First-principles data

Calculations on orthorhombic PtCaGe₂(101) surface in Immm, No. 71 with r²SCAN yield an electron work function of 3.18 eV. Calculations on tetragonal In₃CuP₂S₂ in P4̄m2, No. 115 with r²SCAN yield a magnetic moment of 0.00 μB per atom. With r²SCAN, we obtain for orthorhombic IrFeMn₂P₂ in Pmc2₁, No. 26 a calculated density of 9.02 g cm⁻³, a decomposition energy (negative if stable) of 19 meV atom⁻¹, a cohesion energy of 4.73 eV per atom and a density of states at the Fermi energy of 0.56 per eV per atom. With r2SCAN+U, we obtain for orthorhombic NiGd₂BaO₅ in Immm, No. 71 a maximum local moment m_max of 6.86 μB, a magnetic polarization J of 0.00 T and a ferromagnetic stabilization energy relative to the lowest competing magnetic order of -22 meV per magnetic atom.